interstitial C impurity at a Σ17 asymmetric high-angle grain boundary in bcc Mo (61.9°, (1 5̄ 5)/(7̄ 1̄ 1)), ML-potential energy ranking 34 of 64 (1 = lowest energy), solute loading 0.71 atoms per nm² by r²SCAN (remark: may depend on the cell's size) => minimum C-Mo distance 1.96 angstrom, Bader charge on the carbon solute -1.58 e, Voronoi volume of the C solute 9.6 Å^3